Simulation summary

According to DFT-PBEsol, the band of the bend of OH bonded to Si (mixed with the Si-O stretch of OH bonded to Si; motion of the slab's own bonds; 2 modes per cell) at the reacting site before the step O-HfI3* + H → O-HfI2* + HI (earlier: HfI4 binds at O-H and loses I as HI) on OH-terminated α-cristobalite SiO₂(101) with 4.9 single Si-OH groups per nm² (1.6 nm² surface cell) (remark: not checked against measurements; less sure, as it couples to atoms that were held) has an out-of-plane IR intensity per cell of 73 km/mol.

At the r2SCAN+rVV10 level, the band of the bend of SiH bonded to three Si (4 modes per cell) at the reacting site after the step H2O(g) → OH* + H* (at two bonded surface atoms (bare Si and bare Si)) on Si(110) surface with all other sites capped by H (1.3 nm² surface cell) (remark: not checked against measurements; the product may have lower forms) shows an out-of-plane IR intensity per cell of 2.6 km/mol.